Calculated properties

According to r2SCAN, MgPt2O6 (P-31m) has a states at the Fermi level of 0.26 per eV per atom. At the r2SCAN shifted to the HSE06 gap level, RaPuO4(OH)·H2O (P-1) shows a refractive index at long wavelengths of 1.89, an electronic permittivity of 3.59, a refractive index at 589 nm of 1.95, a birefringence at long wavelengths of 0.242, a birefringence at 589 nm of 0.264 and a Abbe number of 22. According to r2SCAN+U+rVV10, monoclinic molybdenum pentafluoride (C2/c, monoclinic) has a hole mass (at 5° from [101]) of 6.6 m_e and a hole mass (at 15° from [10−1]) of 11 m_e. According to r2SCAN, Ni3Pt2B2 (C2/m) (remark: metallic, and in good metals electrons carry most of the heat) has a bulk over shear modulus of 3.49, a longitudinal sound speed of 5.10 km/s, a transverse sound speed of 2.32 km/s, a mean sound speed of 2.62 km/s, a Debye temperature of 357 K and a minimum lattice thermal conductivity of 1.1 W/(m K). According to r2SCAN, tetragonal Sn2CuRhLa (P4/nmm, tetragonal) has an energy of formation of -0.65 eV per atom. At the r2SCAN level, orthorhombic Ir2DyB2 (Fddd, orthorhombic) shows an electrons per atom (filled shells, Dy 5d) of 1.9, a band centre from the Fermi level (filled shells, Dy 5d) of -3.51 eV, an electrons per atom (filled shells, Ir 5d) of 7.8, a band centre from the Fermi level (filled shells, Ir 5d) of -4.22 eV, an electrons per atom (filled shells, B 2p) of 2.5 and a band centre from the Fermi level (filled shells, B 2p) of -4.67 eV. According to r2SCAN, La3TiP5 (P63/mcm) has a band centre from the Fermi level (filled shells, P 3p) of -2.44 eV. At the r2SCAN+U+rVV10 level, monoclinic Mn2Na3Cl8 (C2/m, monoclinic) shows a states at the Fermi level per eV per atom of its element (Mn 3d) of 1.16 and a states at the Fermi level per eV per atom of its element (Cl 3p) of 0.55.